Si2N2O, recoiling Si atom, sinoite structure, c < b < a, PKA bonded to 3 N and 1 O, 200-atom cell, 0 K, recoil along [0.15 0.22 -1], 48° from the nearest bond direction, impact parameter 0.8 Å to the N atom 3.1 Å ahead, single trajectory at E_PKA = 61.6 eV; HSE06 on r²SCAN geometries (remark: not checked against measurements); E_stored (relaxed defect configuration) 6.54 eV
MoS2, recoiling Mo atom, 2H phase, S coordination 6, 150 atoms, 0 K, r2SCAN+rVV10 a and c, Miller-Bravais recoil direction [1 -0.71 -0.29 -0.73], 24° from the nearest bond, impact parameter 1.0 Å relative to the S atom 2.2 Å ahead, one trajectory, recoil energy 20.6 eV; PBEsol on r²SCAN geometries (remark: not checked against measurements; run without spin, though a magnetic state lies lower); E_stored (relaxed defect configuration) 8.40 eV
BN, recoiling N atom, hexagonal BN structure, atom with 3 B neighbours, 192 atoms at 0 K, lattice from r2SCAN+rVV10, recoil direction [1 -0.27 -0.73 -0.74] (64° from a bond), passing 0.7 Å from the B atom 4.0 Å along the path; r²SCAN molecular dynamics (remark: not checked against measurements); stored defect energy after relaxation (29.7 eV PKA) 9.35 eV
GaN (P6_3mc, #186), recoiling Ga atom, wurtzite, PKA coordinated by 4 N, 192-atom box at 0 K, initial velocity along [-0.7 1 -0.3 0.12], 50° from the closest bond, line of flight 0.8 Å from the Ga atom 3.1 Å in front, single 35.7 eV event; RPBE on r²SCAN geometries (remark: not checked against measurements); E_stored (relaxed defect configuration) 11.44 eV